First-principles data

Q: What does HSE06 give for rhombohedral LiTm2PS2 (space group R3m, rhombohedral) (remark: 4f levels left out)?
A: The calculated bandgap energy is 1.51 eV.